First-principles data

crystal; space group; case; functional; remark; result
diamond (C); -; Zr_C defect, charge -1, spin 1/2, about D2d symmetry, nucleus: C with 4 C at 1.48 to 1.57 Å, 2.61 Å from the atom with the most spin, mean of 8 alike; DD-PBE0 on HSE06 geometries; -; "carbon-13 contact hyperfine coupling 54.0 MHz; ¹³C anisotropic hyperfine parameter b (A∥ = a + 2b) 0.98 MHz; Voronoi atomic spin population ρ 0.016 electrons"
4H-SiC; P63mc; Cd_Si defect, 4H polytype, charge +1, spin 3/2, on the hexagonal site of Si, about C3v symmetry, nucleus: C with 4 Si at 1.88 to 1.89 Å, 2.88 Å from the atom with the most spin, mean of 6 alike; r²SCAN on HSE06 geometries; in a test radical the isotropic part was over 25% off the all-electron value; "carbon-13 contact hyperfine coupling 5.00 MHz; ¹³C anisotropic hyperfine parameter b (A∥ = a + 2b) 2.29 MHz"